DFT results

| formula | space group | system | theory | remark | result |
|---|---|---|---|---|---|
| Pt vacancy on Si-terminated I4/mmm Pt2Si(110) | - | ideal cut, lowest-energy termination | DFT-PBEsol | the same calculation in r2SCAN missed its lab check on pure metals' adatoms | migration barrier (along [-110]) 1.01 eV; activation energy of diffusion, formation plus migration (along [-110], stoichiometric crystal at 300 °C) 1.60 eV |
| Mo3Si | Pm-3n | Ge migration by the interstitial mechanism | DFT-r2SCAN | not checked against measurements; a lower path may be missing | migration barrier (in all three dimensions) 1.15 eV; solution energy at the highest saddle (against bulk Ge) 7.71 eV |
| diffusion of the pair of substitutional P and a vacancy on Si sites along the coincidence interface of tetragonal MoSi2(110) with Ti-terminated TiN(111) | - | matched at 4:9 surface cells, rotated by 0.1°, TiN strained by 0.9% and 0.6% | DFT-r2SCAN | this method missed its lab check; an idealized interface | migration barrier (along [-111]) 2.11 eV; migration barrier (in the plane, perpendicular to [-111]) 2.11 eV; migration barrier in the easiest direction minus the bulk's 1.26 eV; migration barrier in the easiest direction minus the bulk's, plus the segregation energy -0.19 eV |
| Ni2Al3 | P-3m1 | Os migration by the vacancy mechanism, on Al's site, paired with a vacancy of Al | RPBE on r2SCAN geometries | not checked against measurements; activation energies built on it missed their lab check | migration barrier (within the (001) plane) 1.34 eV; upper bound on the migration barrier (in all three dimensions) 1.43 eV; top of the highest hop in which the guest moves (above the lowest guest-vacancy pair) 1.34 eV |
| hafnium carbide HfC | Fm-3m, No. 225 | migration of the ruthenium interstitial | optB86b-vdW on r2SCAN geometries | not checked against measurements | migration barrier (in all three dimensions) 0.79 eV; solution energy at the highest saddle (against bulk Ru) 9.50 eV |
| sphalerite (ZnS) | - | migration of the manganese interstitial, path: the lowest for long-range travel, charge +2 | DFT-HSE06 | not checked against measurements | migration barrier 0.84 eV; migration volume (positive if pressure raises the barrier) 1.3 Å³; slope of the migration barrier with tensile biaxial strain in the (001) plane -5 meV/%; slope of the migration barrier with tensile strain under uniaxial stress along [110] (minimum over orientations) -15 meV/%; slope of the migration barrier with tensile strain under uniaxial stress along [110] (maximum over orientations) 10 meV/% |
| hafnon (HfSiO4) | - | migration of the zirconium interstitial, path: the lowest for long-range travel along one line, charge +2 | DFT-r2SCAN | not checked against measurements | migration barrier 0.24 eV; migration volume (positive if pressure raises the barrier) 1.6 Å³; slope of the migration barrier with tensile biaxial strain in the (001) plane 4 meV/%; slope of the migration barrier with tensile strain under uniaxial stress along [100] (minimum over orientations) -61 meV/%; slope of the migration barrier with tensile strain under uniaxial stress along [100] (maximum over orientations) 65 meV/% |
| zirconium carbide ZrC | Fm-3m, No. 225 | migration of the tin interstitial | DFT-r2SCAN | not checked against measurements | migration barrier (in all three dimensions) 3.50 eV; solution energy at the highest saddle (against bulk Sn) 12.11 eV; energy of the true interstitial above the lowest form, where it takes a host atom's site 1.85 eV; migration barrier as a true interstitial, never resting on a host atom's site 1.66 eV |
| indium phosphide InP | - | migration of the gallium interstitial, path: the lowest for long-range travel, charge +3 | DFT-r2SCAN | - | migration barrier 1.40 eV |
| fluorite CaF2 | - | migration of the platinum interstitial, path: the lowest for long-range travel, charge 0 | DFT-PBEsol | not checked against measurements | migration barrier 0.74 eV |
| W | Pm-3n, No. 223 | migration of the iron interstitial | DFT-r2SCAN | not checked against measurements; activation energies built on it missed their lab check | migration barrier (in all three dimensions) 0.78 eV |
| BN | F-43m, No. 216 | boron-vacancy-assisted migration of boron-site titanium, path: the lowest for long-range travel, charge -2 | DFT-r2SCAN | not checked against measurements | migration barrier 4.93 eV; migration volume (positive if pressure raises the barrier) 1.1 Å³; slope of the migration barrier with tensile biaxial strain in the (001) plane (minimum over orientations) -161 meV/%; slope of the migration barrier with tensile biaxial strain in the (001) plane (maximum over orientations) 174 meV/%; slope of the migration barrier with tensile strain under uniaxial stress along [110] (minimum over orientations) -198 meV/%; slope of the migration barrier with tensile strain under uniaxial stress along [110] (maximum over orientations) 187 meV/% |